With PBE, we obtain for H-phase Ti₂AlC a mean atomic volume of 14.0 Å3/atom. Calculations on tetragonal Bi₂O₂Se (I4/mmm, No. 139) (-2.4% uniaxial strain along [001], other dimensions held) with HSE06@PBE yield a theoretical direct band gap of 2.196 eV. With PBEsol, we obtain for monoclinic Hf₂ZrTiO₈ (P2, No. 3) (-1% biaxial strain in the (001) plane) a strain energy of 2.405 meV atom⁻¹ and an average in-plane stress (tensile positive) of -2.736 GPa. Measurements on unstrained Mo0.5W0.5S2 (alloy, P63/mmc) find a smallest direct gap of 1.86 eV (300 K, A exciton transition energy, exciton binding not added). With LDA, we obtain for hexagonal WMoS₄ (P-6m2, No. 187) (+1.5% uniaxial strain along [0001]) a theoretical direct band gap of 1.623 eV. Calculations on trigonal PdWS₃Se (P3m1, No. 156) (at 1.5 GPa) with rev-vdW-DF2 yield a relative volume change of -3.168 %. Calculations on hexagonal Sr₃BAsO₃ (P6₃/mmc, No. 194) (on the lattice of Ba3BAsO3) with PBE yield a harmonic mean of the directional hole effective masses of 0.765 m_0. Calculations on hexagonal HfZr (P-6m2, No. 187) (-1.5% biaxial strain in the (0001) plane) with PBEsol (remark: doubtful) yield a strain energy of 5.428 meV atom⁻¹. Calculations on Mn2PBr (R-3m) (on the lattice of Mn2PCl) with PBE yield a theoretical direct band gap of 0.793 eV.